First-principles data

According to r2SCAN meta-GGA, tetragonal lanthanum scandium antimonide LaScSb in I4/mmm has an electronic density of states near the Fermi level (within about 0.2 eV) of 1.308 states/eV per atom. According to GFN1-xTB (tight binding), tetragonal niobium selenide Nb5Se4 in I4/m (ε_biax = +3% in the (110) plane, all other strains zero) has an electronic density of states near the Fermi level (within about 0.2 eV) of 1.800 states/eV per atom. At the r2SCAN meta-GGA level, Ca2CuGe2 in C2/m (+1% uniaxial strain along [100]) shows an electronic density of states near the Fermi level (within about 0.2 eV) of 0.302 states/eV per atom, an elastic strain energy of 0.537 meV per atom and a uniaxial tensile stress (negative in compression) of 0.946 GPa. At the r2SCAN meta-GGA level, L12 FePt3 in Pm-3m (at 7.5 gigapascals) (remark: not the ground state) shows an electronic density of states near the Fermi level (within about 0.2 eV) of 0.751 states/eV per atom, a ⟨vF⟩ of 4.267 10⁵ m/s, a spin polarization ratio near the Fermi energy of -26.64 % and a maximum site-projected spin moment of 3.477 μ_B. As measured, FePt3 (Pm-3m) at ambient pressure has an ordered moment of 3.3 μB (for Fe).